Simulation summary

La2CNIBr, atomically thin sheet by DFT-PBE -> DOS near EF (about ±0.2 eV) 0.227 states/eV per atom
MgCo3O4 (P3m1) by rigid-ion Morse (force field) -> cell volume per atom 12.0 A^3/atom